DFT results

Formula  Space group  Case  Functional  Remark  Result  lab value
CsLaS<sub>2</sub>  R-3m  -  DFT (LDA)  doubtful  hole conductivity effective mass (directional harmonic mean) 0.856 mₑ  -
CuAu-type InGaP<sub>2</sub>  -  -  GW (G0W0@PBE)  -  computed bandgap energy 1.61 eV  In0.5Ga0.5P (alloy): band gap = 1.99 eV (13 K, direct)
TaIr<sub>2</sub>Al  P4/mmm  -  DFT-PBEsol  doubtful  300 K lattice-scattering resistivity in the basal plane 8.141 uOhm cm  -
Mg<sub>3</sub>ZnO<sub>4</sub>  P4/mmm  (001) biaxial strain, ε = -1.6%  DFT-PBEsol  -  bulk modulus 179 GPa  -